Calculated properties

amorphous multicomponent oxide with In, Ga and Zn cations in a mole ratio of 2:2:1, quenched sample no. 1, free of defects by LAK ΔSCF on r²SCAN geometries (remark: such values missed their lab check; a learned potential made the glass) → change in mean BE(O 1s) − mean BE(In 3d) vs. crystalline In2O3 0.08 eV, change in the average O 1s − Ga 2p binding energy difference relative to crystalline β-Ga2O3 -0.27 eV, change in mean BE(O 1s) − mean BE(Zn 2p) vs. crystalline ZnO -0.15 eV
amorphous multicomponent oxide with In, Ga and Zn cations in a mole ratio of 1:3:6, O atom (bonded to 1 In, 1 Ga and 2 Zn; 3.66 Å from the defect) at an O vacancy (charge +2; the missing O was bonded to 4 Zn; nearest metals Zn at 2.2 Å, Zn at 2.3 Å, Zn at 2.5 Å, Zn at 2.6 Å and Zn at 2.7 Å) by HSE06 on r²SCAN geometries (remark: such values missed their lab check; a learned potential made the glass) → ¹⁷O quadrupolar coupling constant C_Q 2.69 MHz
model native oxide of W: a-WO3, 4.1 OH nm⁻², tricarbonyl(trimethylenemethane)ruthenium adsorbed on a full inhibitor layer of acetic acid (bound by AcOH + OH* → C2H3O2* + H2O; 3.4 per nm²), 1.46 nm² supercell by rev-vdW-DF2//r²SCAN+rVV10 (remark: not checked against measurements; one patch of a glass that a learned potential made) → adsorption energy of the intact molecule, negative when bound -0.64 eV
amorphous InGaZnO4, O atom (neighbours Ga at 1.89 Å (which has 5 O), Zn at 2.11 Å (4 O), In at 2.18 Å (6 O), In at 2.20 Å (6 O)), defect-free, quenched sample 4 by r²SCAN ΔSCF (remark: not checked against measurements; a learned potential made the glass) → XPS chemical shift ΔEb of the O 1s level relative to its mean in the defect-free film -0.39 eV
initially unpassivated NiAl(110) with iodine adsorbed to an areal density of 8.7 atoms/nm², reaction HI(g) → I(surface) + 1/2 H2(g), 0.92 nm² surface cell by r²SCAN+rVV10 (remark: this method missed its lab check; a rebuilt layer, which a real surface needn't reach) → mean differential reaction energy over the range from zero to this coverage -1.35 eV
appearance of Br⁺ from gaseous AsCl2Br under electron impact (co-products: AsCl2 + 2 e⁻) by ωB97M-V//ωB97X-D3(BJ) (remark: not checked against measurements) → thermochemical threshold at 0 K 14.19 eV
clean silicon (001) 2×1 surface with one germanium atom just beneath the site, reaction PH3(g) → PH2* + H* (dissociative adsorption) at the two atoms of one dimer (bare Si and bare Si), 2.36 nm² surface cell by RPBE//r²SCAN+rVV10 (remark: not checked against measurements) → adsorption energy of the reactant before it reacts (negative values mean binding) -0.72 eV, reaction energy ΔE, separated reactants → product -1.75 eV
short-circuited TiN(111)/Hf0.5Zr0.5O2(001)/TiN(111) capacitor with a polar Pca2_1 film and Ti-terminated electrodes, 8 cation planes thick, ordered alloy, rock-salt TiN strained to fit the film, abrupt single-domain model, polarization counted from cubic fluorite, with 1 O removed for each outermost cation at its top interface, polarized toward the top interface by PBEsol on r²SCAN+rVV10 geometries (remark: not checked against measurements; a band edge is near the Fermi level in r2SCAN+rVV10, so carriers may spill into the film) → out-of-plane E-field in the film (negative if depolarizing) -2.9 MV/cm
WF6/α-Al2O3(0001) adsorption system, bare surface, non-dissociative adsorption, θ = 0.73 nm⁻² by r²SCAN+rVV10 (remark: partly dissociated, with a bond stretched by over 18%; at best metastable, as a reacted form is lower in r2SCAN+rVV10; a bond of the surface opens) → min. d(W–O), adsorbate W to surface O 1.86 angstrom, min. d(F–Al), adsorbate F to surface Al 1.75 angstrom, largest change in W–F bond distance upon adsorption 0.380 angstrom
orthorhombic NiSi [Pnma], interstitial Pt (Pt_i) by optB86b-vdW on r²SCAN geometries (remark: not checked against measurements; it pushes an atom of Ni off its site) → solution energy of Pt relative to bulk Pt 0.49 eV
gas-phase dissociative ionization e⁻ + SiCl2(OMe) → SiCl2 + OCH3⁺ (rearranged) + 2 e⁻ by PBE0-D3(BJ)//ωB97X-D3(BJ) (remark: not checked against measurements) → thermochemical threshold at 0 K 10.36 eV
amorphous Ga-Zn oxide (Ga:Zn = 1:2), Ga atom (neighbours O at 1.82, 1.83 and 1.87 Å; nearest metal Zn at 2.84 Å; 1.81 Å from the defect) with the most spin in its sphere at an O vacancy (charge +1; the missing O was bonded to 2 Ga and 2 Zn; nearest metals Zn at 1.7 Å, Ga at 1.8 Å, Ga at 2.2 Å, Zn at 2.9 Å and Ga at 3.6 Å) by r2SCAN meta-GGA (remark: a learned potential made the glass; this form is never the stable one in HSE06) → s contribution to the local spin moment in the PAW sphere 0.056 electrons, p contribution to the atom's net spin in its projector augmented-wave (PAW) sphere 0.079 electrons, spin-up minus spin-down d occupation in the atom's PAW sphere 0.016 electrons
adsorbed W cluster of size n = 6 on Rh(111), best structure from the search, no reaction with the substrate by DFT (PBEsol) (remark: the same calculation in r2SCAN+rVV10 missed its lab check; a larger cell may hold a lower, longer shape) → energy gain per atom on clustering of isolated adatoms (positive if clustering is favorable) 0.48 eV, formation energy per atom relative to the bulk metal 1.39 eV, mean adsorption energy per atom relative to free atoms (positive = exothermic) 7.75 eV, energy to split into supported clusters of 4 and 2 atoms 1.70 eV, energy to split into supported clusters of 3 and 3 atoms 1.24 eV
4H-SiC [P63mc], interstitial W by DD-RSH-CAM (remark: a lower state may be missing; this method missed its lab check on levels) → zero-phonon line for electron capture in charge state +2 2.03 eV, dFC (electron capture, initial charge state +2) 0.50 eV, mean phonon energy of the q → q − 1 electron-capture transition with q = +2 72 meV, lower-bound Huang-Rhys factor for capture of an electron by the defect with charge +2 6.9, classical barrier for electron capture by multiphonon emission at a center of charge +2 1.19 eV, vertical emission energy for radiative electron capture by the +2 state 1.54 eV
YAl3N4 [Cm], Zr on Y's site, an ordered alloy by DD-RSH-CAM (remark: a lower state may be missing; a further charge may be stable; this method missed its lab check) → most positive stable charge state 1 e, lowest stable charge state q 0.00 e
gas-phase reaction Mo(MeCp)(CO)2(NO) + C6H5OH → Mo(OC6H5)(CO)2(NO) + MeCpH, second reactant: a molecular model of a phenolic hydroxyl; surface modeled: an oxidised carbon mask, or a resist; MeCpH: 1-methylcyclopentadiene by ωB97X-D3(BJ) (remark: the new group bends back onto the metal, which a surface may not allow) → molar reaction entropy ΔrS at T = 298 K and p = 1 bar 10.1 J/(mol K), zero-point energy correction to the reaction enthalpy -5.6 kJ/mol
F-doped ZnO (P63mc, 1.39% of O sites substituted, 5.9×10²⁰ cm⁻³), periodic dopants in the neutral charge state, lattice vectors of the r2SCAN-relaxed undoped host, spin-orbit effects omitted by LAK on r²SCAN geometries (remark: not checked against measurements) → Fermi level position with respect to the conduction band edge (EF − Ec) 0.827 eV
solid B3N3H6 (SMILES B1NBNBN1), crystallizing as discrete molecules in P43212, with Z = 4 for the primitive cell by r²SCAN+rVV10//rev-vdW-DF2 (remark: the same calculation in rev-vdW-DF2 missed its lab check on differences between like compounds; melting and decomposition are ignored) → decadic logarithm of the saturation pressure p_sat in Pa at -100 °C -2.8, decadic logarithm of the saturation pressure p_sat in Pa at -50 °C 0.8, decadic logarithm of the saturation pressure p_sat in Pa at 0 °C 3.1, decadic logarithm of the saturation pressure p_sat in Pa at 25 °C 4.0, sublimation temperature T_sub at a vapour pressure of 1 mmHg 249 K
0.5 ML O(3-fold hollow)/Mo(110)-(2×1), C atom (in CH3; bonded to 3 H, and to 3 Mo of the surface) of reacted InMe3 (split into CH3In (on Mo) and 2 × CH3 (on Mo)), surface coverage 0.89 nm⁻² by PBEsol ΔSCF on r²SCAN+rVV10 geometries (remark: its lab check passed, but had no case like this; other products may be lower) → Fermi-referenced C 1s XPS binding energy calibrated to a single measured peak 284.09 eV
the aqueous cleavage of the Si-C bond of Si(OH)3-CH2SiH3 (a cluster model of SiC or SiCO) by water, 1 further explicit water, in pure water, direct path with no adduct by ωB97M-V/SMD//B3LYP-D4 (remark: this method missed its lab check) → ΔE_elec of the reactant complex vs. separated reactants -36.4 kJ/mol, electronic energy of the transition state relative to the separated reactants (Si-O forms, Si-C breaks and H transfer) 158.5 kJ/mol, electronic energy ΔE of the product complex referenced to the free reactants -104.1 kJ/mol
2H-MoSe2 [P63/mmc], Zn on the Mo site (Zn_Mo) by G0W0 from r²SCAN + r²SCAN+rVV10 relaxation energies (remark: a charge may not be stable; not converged with the cell's size; not checked against measurements) → (0/+) charge transition level above the VBM 0.06 eV
unsupported (100) nanosheet comprising 6 cationic layers of m-ZrO2 (P21/c), biaxial strain ε = +3%, bare surfaces by r²SCAN+rVV10 (remark: the same calculation in HSE06 missed its lab check; the k-mesh can miss a band edge) → ionisation energy from the bulk band edge (mean of both faces) 7.76 eV
gas-phase reaction Al(Me-amd)(CH3)2 → Al(CH3)3 + CH3NCNCH3, Me-amd: N,N'-dimethylacetamidinate by ωB97M(2)//PBE0-D3(BJ) (remark: the same calculation in ωB97M-V missed its lab check on main-group barriers; the saddle lies below the separated products; a bond opens before this saddle, over an unknown barrier) → enthalpy of activation at 298 K for a single step 255.4 kJ/mol
Al [Fm-3m], cleavage through a sheet of Hf on Al sites in the (111) plane, 3.63 Hf per nm² or 1 per 4 primitive cells of the plane, neutral cell, cut between atomic planes 2.30 Å apart by r2SCAN meta-GGA (remark: not checked against measurements) → change in rigid work of separation per Hf atom relative to the pure crystal 0.40 eV, peak tensile stress in unrelaxed cleavage 14.6 GPa, relative change in peak traction with respect to the pure crystal 7.6 %
vacant C site near the SiO2/4H-SiC interface, SiO2 on both polar faces, within the 4H-SiC layer, 3.8 Å from its Si-polar (0001) face adjoining SiO2 at interface 1, site bonded to 4 Si by HSE06 hybrid DFT (remark: one site in one model; this method missed its lab check) → one third of the trace of the 29Si hyperfine tensor A, atom with the most spin, charge state -1 -340.4 MHz
D022 Al3Ti by RPBE + Boltzmann transport with electron-phonon scattering (remark: the same calculation in r2SCAN missed its lab check on Hall coefficients for a constant mean free path) → ordinary low-field Hall coefficient RH for B ∥ a at 295 K (negative for electrons) 0.370 ×10⁻¹⁰ m³/C, 295 K low-field ordinary Hall coefficient (B along c, electrons negative, holes positive) 2.04 ×10⁻¹⁰ m³/C, ordinary RH at 295 K (low-field limit, directional average, negative if electron-like) 0.926 ×10⁻¹⁰ m³/C, 295 K Hall mobility calculated from directional means (phonon scattering only) 8.6 cm²/Vs
wurtzite polymorph of GaN with As substituting for 8.33 of every 100 anions, relaxed lattice, Ga48N44As4 simulation cell by r2SCAN meta-GGA (remark: not checked against measurements) → thickness coupling coefficient kt² 1.2 %
fully dehydroxylated, siloxane-bridged α-quartz SiO2(0001) following uptake of 4.9 HF/nm² on the clean surface, removal of one surface atom as H2O(g), 1.44 nm² surface cell by HSE06//r²SCAN+rVV10 (remark: not checked against measurements; a rebuilt layer, which a real surface needn't reach; an upper bound) → lowest removal energy found among the sites, with any ligands supplied by the surface 1.11 eV
gas-phase dissociative attachment (e + Nb(SiH3)Cl4 → SiH3⁻ + NbCl4) by ωB97M-V//ωB97X-D3(BJ) (remark: not checked against measurements) → thermochemical threshold at 0 K -0.08 eV
Ti occupying one Hf lattice site in an orthorhombic-phase Hf0.5Zr0.5O2 stack with TiN(111) top and bottom electrodes and excess O at an areal density of 5.6 nm⁻², o-phase Hf0.5Zr0.5O2, distance to outer electrode plane 3.0 Å (interface 1), site CN = 7 (O), 6.3×10¹³ cm⁻² by r2SCAN meta-GGA (remark: one site in one model) → electrons donated by the defect to the electrode (Bader) -0.41, nearest-neighbour distance of the Ti atom (Ti–O) 1.98 angstrom, Bader charge on Ti 1.80 e
*Al(C2H5)3I → *Al(C2H5)2I + *C2H5 on the Al-terminated (110) facet of Al3Ta by r²SCAN+rVV10//rev-vdW-DF2 (remark: this method puts whole depositions too far uphill) → reaction energy with each species adsorbed separately -0.73 eV
aqueous Si–Si hydrolysis of the silicon model cluster Si(SiH3)2(OH)–SiH3, extra explicit H2O: 6, medium: pure water, mechanism: associative by ωB97M-V/SMD//B3LYP-D4 (remark: this method missed its lab check; in ωB97M-V/SMD it lies below a neighboring minimum, so is no barrier from that side) → G(TS3, H transfer) − G(isolated reactants) at 25 °C 84.2 kJ/mol